Simulation summary

Within r2SCAN+rVV10, the reaction H(g) + H* → H2(g) (abstraction by a radical) at a surface Si atom on H/Si(111) (1.15 nm² cell) is found to have a ΔE_ZPE of the overall reaction, from separated reactants to separated products of 0.06 eV.
The reaction GeCl2(g) → GeCl2* (addition to dangling bonds; the Ge atom bridges the two sites) at the two atoms of one dimer (bare Ge and bare Ge) on 2×1-reconstructed clean Si(001) (2.36 nm² cell) was studied in r2SCAN+rVV10, where its ΔE_ZPE of the product state, referenced to the separated reactants equals 0.04 eV.